Simulation summary

1. intermetallic CoIn8 (P-62m): PBEsol incompressibility 55 GPa
2. Li2AgAsS4 (I-42m): PBEsol incompressibility 41 GPa
3. VMoSn3Te10 (Cm): MACE-MPA-0 (machine-learned potential) incompressibility 31 GPa
4. La6Ag2Zn (P-3m1): PBEsol incompressibility 43 GPa
5. IrSF (P3m1): rVV10 incompressibility 62 GPa
6. intermetallic RuCoNi (C2/m): PBEsol incompressibility 259 GPa
7. intermetallic Co2AuCuSn4 (P-3m1): PBEsol incompressibility 118 GPa
8. Co3PtNi2 (I41/amd): EAM (force field) incompressibility 189 GPa
9. intermetallic NbPtCu3Ni (R3m): SevenNet-0 (machine-learned potential) incompressibility 184 GPa
10. BaAg2SnS3Se (P1): MACE-MPA-0 (machine-learned potential) incompressibility 31 GPa
11. tantalum chromium tungsten nitride (Ta4CrW3N4) (I4mm): PBEsol incompressibility 338 GPa
12. CuGaOS (P21/c): SevenNet-0 (machine-learned potential) (remark: doubtful: it relaxed to a cell whose proportions differ from the given one's by over 8%) incompressibility 27 GPa
13. La2Ga2Te2SeS (Pm): r2SCAN incompressibility 49 GPa
14. YScAlInN4 (Cm): SevenNet-0 (machine-learned potential) incompressibility 184 GPa
15. intermetallic Ti2CoCu (P4mm): EAM (force field) incompressibility 119 GPa
16. HgZn2STeSe (Cm): Stillinger-Weber (force field) incompressibility 70 GPa
17. MgZn5Ge3O12 (P1): rigid-ion Morse (force field) incompressibility 122 GPa
18. AgIn2PTe2 (I-4m2): PBEsol (remark: doubtful: it relaxed to a cell whose proportions differ from the given one's by over 8%) incompressibility 51 GPa
19. Au5Cu2 (C2/c): PET-OMAD-S (machine-learned potential) incompressibility 160 GPa
20. Pd3Au3Ag (P63/m): EAM (force field) incompressibility 168 GPa
21. intermetallic TaV5CrGa (Pmm2): MACE-MPA-0 (machine-learned potential) incompressibility 136 GPa
22. Ti3MoCo2Si2Ge (Pm): SevenNet-0 (machine-learned potential) incompressibility 160 GPa
23. B3PAsSb (Cm): PBEsol incompressibility 135 GPa
24. La4B2O3N2 (Cm): SevenNet-l3i5 (machine-learned potential) incompressibility 126 GPa